{"compound": "trigonal HfRhGe", "space_group": "P31m, #157", "system": "neutral Ge-on-Hf antisite defect (Ge_{Hf}), pure-element reservoirs, 27-atom supercell", "method": "HSE", "remark": "doubtful: it includes the strain energy of another functional's geometry", "formation energy [eV]": 2.95}
{"compound": "cubic IrRh3", "space_group": "Pm-3m, #221", "method": "PBEsol+DMFT", "largest lasting moment of a d shell in the paramagnet [μB]": 0.101, "largest instantaneous moment of a d shell [μB]": 1.308, "mass enhancement of the quasiparticles": 1.148}
{"compound": "tetragonal Ti12Cu3Ni", "space_group": "I4/mmm, #139", "method": "HSE", "calculated band gap [eV]": 0.00}
{"compound": "monoclinic PdPt3Ni6", "space_group": "Pm, #6", "method": "GGA-PBEsol", "density of states within about 0.4 eV of the Fermi level [states/eV per atom]": 1.482, "spin polarisation near the Fermi level [%]": -49.05, "largest spin moment on one atom [μB]": 0.771, "energy of mixing from Pt2Ni3 and Pd2Ni3 in the Pm structure [meV/atom]": -12.83}
{"compound": "Sc2Ti2Ge2N", "space_group": "I4/mmm", "method": "r²SCAN", "volume [Å³ per atom]": 16.4}
{"compound": "trigonal Nb2W2STe7", "space_group": "P3m1, #156", "system": "neutral Te self-interstitial (Te_{i}), supercell size: 36 atoms", "method": "r2SCAN+SOC", "remark": "doubtful: the cell, or its vacuum, may be too small for this result", "density of states within about 0.4 eV of the Fermi level [states/eV per atom]": 0.427}
{"compound": "monoclinic SrCuInS3 (0 0 1)", "space_group": "P21/m, #11", "system": "thickness t = 8.1 Å", "method": "HISS", "ionization potential [eV]": 5.83}
{"compound": "cubic Mg4Rh7As6", "space_group": "Im-3m, #229", "system": "neutral vacancy on the Rh sublattice (V_{Rh}) (4-fold site), pure-element reservoirs, 34-atom supercell", "method": "MACE-MPA-0 (machine-learned potential)", "formation energy [eV]": 1.34}
{"compound": "trigonal Pt5S5Se3Te2", "space_group": "P3m1, #156", "method": "r²SCAN", "density of states within about 0.4 eV of the Fermi level [states/eV per atom]": 0.252}
{"compound": "rhombohedral Ge5Si2", "space_group": "R3m, #160", "system": "neutral vacancy on the Ge sublattice (V_{Ge}) (site 1 of 10), supercell size: 42 atoms", "method": "GFN1-xTB (tight binding)", "calculated gap between filled and empty levels [eV]": 0.000}
{"compound": "cubic Cs2RbScF6 (1 1 0)", "space_group": "Fm-3m, #225", "system": "thickness t = 13.2 Å", "method": "HSE", "calculated band gap [eV]": 7.22}
{"compound": "AgCu2Al4", "space_group": "R-3m", "system": "(0001) surface, 15.3 Å film", "method": "r²SCAN", "remark": "doubtful", "density of states within about 0.2 eV of the Fermi level [states/eV per atom]": 0.303}
{"compound": "tetragonal Al4PAs3", "space_group": "P-4m2, #115", "system": "Si substitutional on P (Si_{P}), 1 out of 4", "method": "HSE", "remark": "doubtful", "net spin moment of the cell [μB]": 1}
{"compound": "hexagonal Mg3La3Au2In (10-10)", "space_group": "P-62m, #189", "system": "thickness t = 19.6 Å", "method": "HISS", "density of states within about 0.2 eV of the Fermi level [states/eV per atom]": 0.624}
{"compound": "rhombohedral HfSnS2", "space_group": "R-3m, #166", "system": "neutral vacancy on the S sublattice (V_{S}), supercell size: 36 atoms", "method": "GGA-PBEsol", "mean outward shift of the defect site's first shell of neighbours [Å]": -0.038, "largest shift of a host atom [Å]": 0.141}
{"compound": "monoclinic SrScAgTe3", "space_group": "P21/m, #11", "system": "Mg substitutional on Ag (Mg_{Ag}), 1 out of 4", "method": "r²SCAN", "substitution energy [eV]": -0.49}
{"compound": "orthorhombic Mg2Ag5Cu", "space_group": "Pbam, #55", "system": "neutral vacancy on the Mg sublattice (V_{Mg}), supercell size: 32 atoms", "method": "GGA-PBEsol", "density of states within about 0.4 eV of the Fermi level [states/eV per atom]": 0.294}
{"compound": "BSF", "space_group": "Amm2", "system": "neutral Li interstitial, 24-atom cell", "method": "rVV10", "largest shift of a host atom [Å]": 0.448}
{"compound": "hexagonal Hf4AuGaN2", "space_group": "P-6m2, #187", "system": "Ge substitutional on Ga (Ge_{Ga}), 1 out of 4", "method": "GGA-PBEsol", "substitution energy [eV]": -0.19}
{"compound": "orthorhombic SnAl2O4", "space_group": "Ama2, #40", "system": "neutral Cu in an interstitial position (Cu_{i}), supercell size: 42 atoms", "method": "GGA-PBEsol", "net spin moment of the cell [μB]": 1, "largest spin moment on one atom [μB]": 0.162}
{"compound": "tetragonal HfWO4 (1 0 0)", "space_group": "P4/nmm, #129", "system": "thickness t = 5.3 Å", "method": "DFT-LDA", "remark": "doubtful: the cells may differ in a second way, such as a distortion that only some of them made, so their differences needn't come from the stated change", "density of states within about 0.2 eV of the Fermi level [states/eV per atom]": 0.568}
{"compound": "orthorhombic CaNi2O5", "space_group": "Pmmn, #59", "method": "r2SCAN+rVV10", "remark": "doubtful: it includes the strain energy of another functional's geometry", "formation energy [eV per atom]": -1.42}
{"compound": "monoclinic Cu2CoSiO5", "space_group": "C2/m, #12", "system": "Fe substitutional on Co (Fe_{Co}), 1 out of 4", "method": "r²SCAN", "net spin moment of the cell [μB]": 21, "largest spin moment on one atom [μB]": 3.847}
{"compound": "monoclinic LaScAl4", "space_group": "C2/m, #12", "system": "neutral Sc-on-La antisite defect (Sc_{La}), supercell size: 36 atoms", "method": "DFT-LDA", "density of states within about 0.4 eV of the Fermi level [states/eV per atom]": 0.619}